DFT results

## CaMgPt2Ga2 intermetallic (#164)
r²SCAN results
formation energy: -0.9 eV per atom

## ErBe3P3 (erbium beryllium phosphide) (#148)
r²SCAN results
formation energy: -0.8 eV per atom